DFT results

crystal	case	method	remark	result
methylated amorphous SiO2 (a model of SiOCH), with 2.8 Si-CH3 and 1.4 OH per nm², carrying the product of O-H* + MoCp2H2 → O-MoH2(C5H5)* + CpH	H2 adsorbed, 1.45 nm² cell, gas at 10 Pa	transition-state theory on r²SCAN+rVV10	not checked against measurements; one patch of a glass that a learned potential made; the slab may have a lower form	common logarithm of the fraction of sites occupied by the intact molecule at equilibrium at 250 °C, disregarding reactions -8.5
a-HfO2 slab with 6.7 surface OH per nm²	reaction HfCl4 → HfCl3* + Cl* at a full inhibitor layer of phenylphosphonic acid (bound by PhPO3H2 + OH* → PC6H5O3* + H* + H2O; 3.3 per nm²), less one molecule per cell,, 1.19 nm² cell	rev-vdW-DF2//r²SCAN+rVV10	not checked against measurements; one patch of a glass that a learned potential made	transition-state energy relative to the separated reactants -0.43 eV; transition-state energy relative to the adsorbed state 0.86 eV; change in transition-state energy on inhibition, inhibited minus uninhibited, most favourable site on each surface 1.33 eV